{"formula": "hexagonal W-Co-Rh compound W2Co3Rh3", "sg": "P-6m2, #187", "xc": "DFT-r2SCAN", "calculated electronic band gap Eg with SOC included [eV]": 0.00}
{"formula": "Na2TlIn6", "sg": "R-3m", "xc": "DFT-r2SCAN", "calculated electronic band gap Eg with SOC included [eV]": 0.00}
{"formula": "trigonal HfZrBiAs (hafnium zirconium bismuth arsenide)", "sg": "P-3m1, #164", "xc": "DFT-r2SCAN", "calculated electronic band gap Eg with SOC included [eV]": 0.00}
{"formula": "Ni2TiSn", "sg": "Cmcm", "xc": "DFT-r2SCAN", "calculated electronic band gap Eg with SOC included [eV]": 0.00, "experiment": "Ni2TiSn (Heusler, Fm-3m): band gap 0 eV (a metal, no gap)"}
{"formula": "Nb2Au", "sg": "P4/nmm", "xc": "DFT-r2SCAN", "calculated electronic band gap Eg with SOC included [eV]": 0.00}
{"formula": "MnPd3Sb", "sg": "P4/mmm", "xc": "DFT-r2SCAN", "calculated electronic band gap Eg with SOC included [eV]": 0.00}
{"formula": "monoclinic ordered Ba0.5Sr2.5Bi2", "sg": "C2/m, #12", "xc": "DFT-HSE06", "calculated electronic band gap Eg with SOC included [eV]": 0.07}
{"formula": "monoclinic La2Ru2Sn2N (lanthanum ruthenium tin nitride)", "sg": "C2/m, #12", "xc": "DFT-r2SCAN", "calculated electronic band gap Eg with SOC included [eV]": 0.00}
{"formula": "tetragonal SrSnS2F", "sg": "P4/nmm, #129", "xc": "DFT-HSE06", "calculated electronic band gap Eg with SOC included [eV]": 0.00}
{"formula": "Rb2CePaTe4", "sg": "P2/m", "xc": "r2SCAN+rVV10", "calculated electronic band gap Eg with SOC included [eV]": 0.00}
{"formula": "monoclinic ZrSiSb2", "sg": "Pm, #6", "xc": "DFT-HSE06", "calculated electronic band gap Eg with SOC included [eV]": 0.00}
{"formula": "monoclinic Mg-Pt-Au compound Mg8Pt2Au", "sg": "C2/m, #12", "xc": "DFT-r2SCAN", "calculated electronic band gap Eg with SOC included [eV]": 0.00}
{"formula": "YTe2", "sg": "C2/m", "xc": "DFT-HSE06", "calculated electronic band gap Eg with SOC included [eV]": 0.00}
{"formula": "tetragonal Ti-Pd-Pt-Ga compound TiPdPtGa", "sg": "I-4m2, #119", "xc": "DFT-r2SCAN", "calculated electronic band gap Eg with SOC included [eV]": 0.00}
{"formula": "monoclinic InHF", "sg": "C2/m, #12", "xc": "DFT-HSE06", "calculated electronic band gap Eg with SOC included [eV]": 0.00}
{"formula": "monoclinic Y6SiTe5", "sg": "C2/m, #12", "xc": "r2SCAN+rVV10", "calculated electronic band gap Eg with SOC included [eV]": 0.00}